Crystal  Space group  System  Method  Remark  Result
alpha-Al2O3  -  nitrogen-on-oxygen substitution, C1-symmetric defect with net charge +3  RPBE at r2SCAN's lattice  the structure may be metastable in r2SCAN  average N–O bond length over 2 bonds to the defect N 1.506 Å
monoclinic HfO2  -  yttrium-on-hafnium substitution paired with a nitrogen-on-oxygen substitution, charge state +4, 3-fold coordinated O site, C1 symmetry  r²SCAN  -  average N–O bond length over 2 bonds to the defect N 1.268 Å; net integrated spin magnetization 0 Bohr magnetons
MgO  Fm-3m  N on O's site next to Na on Mg's site, charge +3, C1 symmetry  PBEsol at r2SCAN's lattice  -  average N–O bond length over 2 bonds to the defect N 1.397 Å
cubic Sc2O3  -  scandium vacancy paired with a nitrogen-on-oxygen substitution, C1-symmetric defect with net charge +2  PBEsol at r2SCAN's lattice  -  average N–O bond length over 2 bonds to the defect N 1.266 Å
monoclinic ZrO2  -  nitrogen-on-oxygen substitution, charge state +4, 3-fold coordinated O site, C1 symmetry  r²SCAN  -  average N–O bond length over 2 bonds to the defect N 1.362 Å; net integrated spin magnetization 1 Bohr magnetons